Ag4CaMg2Sr5 (I4/mmm, tetragonal), constrained to the BaSr5Mg2Ag4 lattice
functional: HISS
density of states within about 0.4 eV of the Fermi level: 0.689 states/eV per atom

IrPt2V3 (C2/m, monoclinic)
functional: HSE06
computed band gap: 0.00 eV

GePb3Si10 (R3m, rhombohedral), constrained to the Sn3GeSi10 lattice
functional: PBEsol
density of states within about 0.4 eV of the Fermi level: 0.158 states/eV per atom

CsLiMnTe2 (I-4m2, tetragonal), biaxially strained by -0.8% in the (001) plane
functional: SevenNet-0 (machine-learned potential)
remark: not the ground state
volume: 34.0 Å³ per atom

Al3P2As (Pmm2)
functional: PBEsol
longitudinal speed of sound in a polycrystal: 7.020 km/s
transverse speed of sound in a polycrystal: 3.918 km/s
elastic Debye temperature: 469.1 K

Cd2S5SeZn4 (R3m, rhombohedral)
functional: Stillinger-Weber (force field)
lowest optical phonon at the zone centre (negative if imaginary): 42.75 cm⁻¹

Ru2CuAl3 (Cmmm)
functional: HISS
computed band gap: 0.00 eV

Si2Y (P6/mmm, hexagonal)
functional: r2SCAN
remark: without LO-TO splitting
top optical phonon: 409 cm⁻¹

BrIOSr2 (Ima2, orthorhombic), biaxially strained by +1.5% in the (100) plane
functional: PBEsol
volume: 29.4 Å³ per atom

ORbTl (R3m, rhombohedral)
functional: r2SCAN
energy of formation: -1.01 eV per atom

Ga4AsSb3 (Amm2)
functional: PBEsol
computed band gap: 0.00 eV
experiment: GaAs0.25Sb0.75 (alloy, F-43m): band gap = 0.68 eV (polycrystal, 300 K, optical)

N2SiZn (R3m, rhombohedral)
functional: r2SCAN
density: 4.824 g/cm³
mean distance to the nearest neighbour: 1.774 Å
lattice constant a: 3.053 Å
lattice constant c: 15.54 Å
mean distance from the Si site to its 4 nearest neighbours: 1.816 Å